DFT results

a-As–Te (12 at.% As and 88 at.% Te) / r²SCAN+rVV10 (remark: a learned potential made the glass) / density 5.657 g/cm³ / Young's modulus 18.8 GPa / mean coordination 2.32 / mean bond length 2.791 Å / formation energy 0.127 eV/atom
a-Ge–Sb–Se (20 at.% Ge, 14 at.% Sb and 66 at.% Se) / r²SCAN+rVV10 (remark: a learned potential made the glass) / density 4.490 g/cm³ / Young's modulus 15.6 GPa / mean coordination 2.56 / mean bond length 2.461 Å / formation energy -0.194 eV/atom